{"compound": "ReZn5Al", "space_group": "Immm", "system": "(011) surface", "method": "RPBE", "adsorption energy of Cl by RPBE [eV]": -1.53, "adsorption energy of OH by RPBE [eV]": -0.60, "adsorption energy of Cl less that of OH by RPBE [eV]": -0.93}
{"compound": "NiBe3Zn2", "space_group": "R-3m", "system": "(0001) surface", "method": "RPBE", "adsorption energy of Cl by RPBE [eV]": -1.72, "adsorption energy of OH by RPBE [eV]": -1.83, "adsorption energy of Cl less that of OH by RPBE [eV]": 0.11}
{"compound": "intermetallic Mg4Rh5Hg2(001)", "space_group": "I4/mmm", "method": "RPBE", "adsorption energy of Cl by RPBE [eV]": -0.12}
{"compound": "Ti22N29", "space_group": "C2/m", "system": "(001) surface, slab: large", "method": "RPBE", "adsorption energy of Cl by RPBE [eV]": 0.14}
{"compound": "Co3Ga2Sb (cobalt gallium antimonide)", "space_group": "P4/nmm", "system": "(001) facet, slab: large", "method": "RPBE", "adsorption energy of Cl by RPBE [eV]": -0.10}
{"compound": "MnAlGe (manganese aluminum germanide)", "space_group": "P4mm", "system": "(001) facet, slab: large", "method": "RPBE", "adsorption energy of Cl by RPBE [eV]": -1.60, "adsorption energy of OH by RPBE [eV]": -1.33, "adsorption energy of Cl less that of OH by RPBE [eV]": -0.28}
{"compound": "Ir12Zn12B (iridium zinc boride)", "space_group": "Cm", "system": "(100) facet, slab: large", "method": "RPBE", "adsorption energy of Cl by RPBE [eV]": -1.50, "adsorption energy of OH by RPBE [eV]": -1.76, "adsorption energy of Cl less that of OH by RPBE [eV]": 0.26}
{"compound": "RuAl3Ge2 (ruthenium aluminum germanide)", "space_group": "Pbcn", "system": "(110) facet, slab: large", "method": "RPBE", "adsorption energy of Cl by RPBE [eV]": -1.42, "adsorption energy of OH by RPBE [eV]": -1.04, "adsorption energy of Cl less that of OH by RPBE [eV]": -0.38}
{"compound": "intermetallic ZnAl2(0001)", "space_group": "P-3m1", "method": "RPBE", "adsorption energy of Cl by RPBE [eV]": -0.53}
{"compound": "intermetallic Mg3BeGa5(11-21)", "space_group": "P-62m", "system": "slab: large", "method": "RPBE", "remark": "relaxed again to a volume 8% larger than its try's", "adsorption energy of Cl by RPBE [eV]": -1.46, "adsorption energy of OH by RPBE [eV]": -1.27, "adsorption energy of Cl less that of OH by RPBE [eV]": -0.19}
{"compound": "WFeB2 (tungsten iron boride)", "space_group": "Pmc2_1", "system": "(102) facet, slab: large", "method": "RPBE", "adsorption energy of Cl by RPBE [eV]": -1.13, "adsorption energy of OH by RPBE [eV]": -0.73, "adsorption energy of Cl less that of OH by RPBE [eV]": -0.40}
{"compound": "CoSbTe(100)", "space_group": "P2_1/c", "system": "slab: large", "method": "RPBE", "adsorption energy of Cl by RPBE [eV]": -0.12}
{"compound": "Mg6Ti2N (magnesium titanium nitride)", "space_group": "P-3m1", "system": "(0001) facet", "method": "RPBE", "adsorption energy of Cl by RPBE [eV]": -1.42, "adsorption energy of OH by RPBE [eV]": -1.21, "adsorption energy of Cl less that of OH by RPBE [eV]": -0.21}
{"compound": "MgAu3", "space_group": "I4/mmm", "system": "(114) surface", "method": "RPBE", "adsorption energy of Cl by RPBE [eV]": -0.64}
{"compound": "CuBe7Zn4", "space_group": "R-3m", "system": "(0001) surface", "method": "RPBE", "adsorption energy of Cl by RPBE [eV]": -1.56, "adsorption energy of OH by RPBE [eV]": -1.73, "adsorption energy of Cl less that of OH by RPBE [eV]": 0.17}